{"compound": "BaSnHf₂O₆", "space_group": "P4/mmm, No. 123", "method": "GW (G₀W₀@PBE)", "calculated energy gap [eV]": 4.06}
{"compound": "TiWCo₆", "space_group": "P4/mmm, No. 123", "system": "under biaxial strain of +2.25% in the (001) plane", "method": "BLYP", "calculated energy gap [eV]": 0.00}